a-Si3N4 surface bearing 4.3 NH2 groups and 4.3 NH groups per nm², reaction MoOF4 → MoOF3* + F* at a full inhibitor layer of acetylacetone (enol) (bound by Hacac + NH2* → C5H7O2* + NH3; 3.4 per nm²), less one molecule per cell,, 1.16 nm² cell by rev-vdW-DF2//r2SCAN+rVV10 (remark: not checked against measurements; an unconfirmed saddle; its edge-sharing tetrahedra may be unusually reactive; one patch of a glass that a learned potential made; other bonds change too; the slab has a lower form) -> E_TS relative to the separated reactants 0.91 eV, activation energy E_a referenced to the adsorbed state 1.97 eV, shift of the transition-state energy by the inhibitor, inhibited less uninhibited surface, each at its best site 1.18 eV
amorphous SiO2 with 4.1 OH per nm², reaction Ru(chd)(CO)3 → Ru(chd)(CO)2* + CO (Ru(chd)(CO)3 = tricarbonyl(1,3-cyclohexadiene)ruthenium) at a full inhibitor layer of (dimethylamino)trimethylsilane (bound by SiMe3(NMe2) + H* → SiC3H9* + C2H7N; 2.8 per nm²), less one molecule per cell,, 1.45 nm² cell by optB88-vdW//r2SCAN+rVV10 (remark: not checked against measurements; one patch of a glass that a learned potential made; the slab has a lower form) -> E_TS relative to the separated reactants 0.73 eV, activation energy E_a referenced to the adsorbed state 1.63 eV, shift of the transition-state energy by the inhibitor, inhibited less uninhibited surface, each at its best site 0.15 eV
bare W(110), reaction [C4H4N]* + Mo(CO)6 → [C4H4N]Mo(CO)5* + CO at a full inhibitor layer of pyrrole (bound by pyrrole → C4H4N* + ½ H2; 4.7 per nm²), less one molecule per cell,, 1.48 nm² cell by optB88-vdW//r2SCAN+rVV10 (remark: not checked against measurements; from a constrained structure, not a true saddle) -> E_TS relative to the separated reactants 2.55 eV, activation energy E_a referenced to the adsorbed state 3.55 eV
clean Ru(0001), reaction [C6H5N]H* + RuCp2 → [C6H5N]Ru(C5H5)* + CpH (RuCp2 = bis(cyclopentadienyl)ruthenium) at a full inhibitor layer of aniline (bound by aniline → C6H6N* + ½ H2; 1.9 per nm²), 1.57 nm² cell by rev-vdW-DF2//r2SCAN+rVV10 (remark: not checked against measurements) -> E_TS relative to the separated reactants 1.73 eV, activation energy E_a referenced to the adsorbed state 2.49 eV, final-state energy with products adsorbed, relative to reactants at infinite separation 1.01 eV, ΔE_r for non-interacting reactants going to non-interacting products -0.06 eV